r2SCAN+rVV10 predicts that a Ge atom (in Cl3Ge; bonded to 3 Cl, and to O of the surface) of reacted GeCl4 (split into Cl3Ge (on Hf and O) and Cl (on Hf)) on bare monoclinic HfO2(-111) (coverage 0.76 per nm²) (remark: other products may be lower) has a length of the shortest germanium–chlorine bond of 2.10 Å, a Ge-Cl bond length (max) of 2.18 Å, a bond length between adsorbate Ge and surface O of 1.72 Å and a vertical position with respect to the top non-H surface atom prior to adsorption of 1.6 Å.